Crystal, Case, Theory, Remark, "HOMO offset relative to the polar Pca2_1 film, with levels aligned at the anions [eV]", Conduction band minimum relative to that of the polar Pca21 film (aligned at the anions) [eV]
antipolar orthorhombic (Pbca) HfO2 doped with 6.25 cat.% Si, "clamped to the polar phase's (001) plane at +1% biaxial strain, in its own lowest orientation, one quasi-random Hf30Si2O64 cell", HSE06 on r²SCAN+rVV10 geometries, not checked against measurements; the polar phase is strongly distorted, 0.12, -0.44